First-principles data

The (010) surface plane of Au2BaGeTe4 in I222, orthorhombic (15.9 Å film) was studied in optPBE-vdW, where its ionization energy equals 5.46 eV.
An ultrathin sheet of MgPSe3 was studied in HSE03, where its ionization energy equals 6.47 eV.